rhombohedral ordered Hg0.5Zn0.5Te [R3m, No. 160], +3% equibiaxial strain in (0001) | PBEsol (remark: without LO-TO splitting) | highest-frequency Γ mode without LO–TO splitting: 173 cm^-1
hexagonal-diamond Ge [P63/mmc], +1.2% biaxial strain in the (10-10) plane | r2SCAN | lowest ω_opt(Γ) (< 0 if imaginary): 59.28 cm^-1
trigonal ordered Hg0.25Zn0.75Te [P3m1, No. 156] | PBEsol | direction-averaged hole mass m_h (harmonic mean): 0.133 m₀
orthorhombic ZrNbP [Pnma, No. 62], +2.4% equibiaxial strain in (001) | PET-MAD-S 1.6 (machine-learned potential) | strain energy: 17.72 meV per atom | average in-plane normal stress (+ tensile, − compressive): 6.659 GPa
trigonal ordered W0.25Mo0.75Se0.5Te1.5 [P3m1, No. 156], +2.4% equibiaxial strain in (0001) | r2SCAN+rVV10 | strain energy: 14.32 meV per atom | average in-plane normal stress (+ tensile, − compressive): 3.791 GPa
hexagonal TiSiC2 [P63mc, No. 186], -4.5% [1-100] uniaxial strain, lateral dimensions fixed | PW91 | conduction-band effective mass: 0.37 m₀
orthorhombic V2Se5 [Pbam, No. 55], pressurized to 3 GPa | r2SCAN | magnetic moment: 0.31 μ_B/atom
alpha-Ti2O3, +2% equibiaxial strain in (0001) | GFN1-xTB (tight binding) | calculated E_gap: 0.00 eV; vs experimental value: unstrained Ti2O3 (α, R-3c): band gap 0.1 eV (approximate value)
ScInN2 [I41/amd] | LDA | calculated E_gap: 1.69 eV
orthorhombic CdGa [Pnma, No. 62] | LDA | calculated E_gap: 0.00 eV
RuCoB2 [P21/m] | revTPSS (remark: doubtful: it includes the strain energy of another functional's geometry) | heat of formation: -0.31 eV atom⁻¹
trigonal ordered In0.5Al0.5P0.5As0.5 [P3m1, No. 156] | PBEsol | heat of formation: -0.31 eV atom⁻¹